Simulation summary

compound, space group, case, functional, density of states within about 0.2 eV of the Fermi level [states/eV per atom], mean Fermi velocity [10⁵ m/s]
Ti-V-Cu compound TiV₂Cu, #99, with the lattice vectors of TiNb₂Cu, r2SCAN meta-GGA, 1.366, 2.057